{"compound": "Co2Ga2Ge", "space_group": "P-3m1, trigonal", "method": "r²SCAN", "lattice constant a [Å]": 3.953, "lattice constant c [Å]": 4.907, "volumetric mass density [g cm⁻³]": 8.250, "⟨d_NN⟩ [Å]": 2.402, "smallest interatomic separation [Å]": 2.379}
{"compound": "Ti2RuRh", "space_group": "Fm-3m, cubic", "system": "neutral H at an interstitial site, 32-atom supercell", "method": "LDA", "density of states within about 0.4 eV of the Fermi energy [states/eV per atom]": 0.909}